First-principles data

crystal & space group & method & calculated band gap [eV] \\
\hline
ReB2S4 & P-1 & HSE & 1.98 \\